LDA predicts that La2MgO4 (Cmce) has a formation energy of -3.5 eV/atom.